DFT results

AlPb2TaO6 (Pmm2) by HSEsol → calculated lowest direct band-gap energy E_dir 2.506 eV
Re2SeTe3 (P3m1) by rev-vdW-DF2 → formation energy 0.16 eV atom⁻¹
Pb2NiWO6 (Fm-3m), +2% uniaxial strain along [001] by DFT-HSE06 → net magnetization 0.20 μB per atom
Ba2CeZrO6 (P4/mmm), +2.4% uniaxial strain along [110] by DFT-PBEsol → a-axis length 6.152 Å, lattice constant c 4.275 Å, ρ 6.180 g/cc, average nearest-neighbor distance 2.295 Å, minimum first-shell distance around Ba 3.028 Å, longest Ba–X distance (X = first-shell neighbor) 3.076 Å
39R-SiC (R3m), +1.5% biaxial strain in the (0001) plane by DFT-PBEsol → harmonic average of the effective mass of holes over crystal directions 0.505 m₀, E_strain 8.305 meV/atom, mean in-plane stress σ_∥ (positive = tensile) 8.394 GPa [expt.: unstrained SiC (6H, P63mc): hole mass 1 m_e]
Hg2Zn2S3Se (Pm) by MACE-MPA-0 (machine-learned potential) → atomic volume 24.2 Å^3/atom
InGa3As4 (Amm2) by PET-OMat-S (machine-learned potential) → formation energy -0.29 eV atom⁻¹
NbTe2 (R3m), on the lattice of MoTe2 by rVV10 → average nearest-neighbor distance 2.821 Å, mean distance d_avg of the 6 nearest atoms from the Nb site 2.822 Å